At the r2SCAN+rVV10 level, Pd₂Pt (space group P3̄m1, trigonal) shows a DOS within ~0.2 eV of EF of 1.875 states/eV per atom and an average Fermi velocity of 3.088 10⁵ m/s.

At the AM05 level, Ge₆TaTi₂ (space group C222, orthorhombic) shows a DOS within ~0.2 eV of EF of 0.336 states/eV per atom.

At the hybrid DFT (HSE06) level, CdZnGa6 (space group P4/mmm) shows a DOS within ~0.2 eV of EF of 0.333 states/eV per atom.

According to DFT-PBEsol, Cd₃CuPt₄ (space group I4/mmm, tetragonal) has a DOS within ~0.2 eV of EF of 0.300 states/eV per atom, a G_Hill of 57.11 GPa, a Young's modulus (Voigt–Reuss–Hill average) of 155.0 GPa, an elastic constant C11 of 231.9 GPa, an elastic constant C12 of 149.9 GPa and an elastic constant C13 of 160.8 GPa.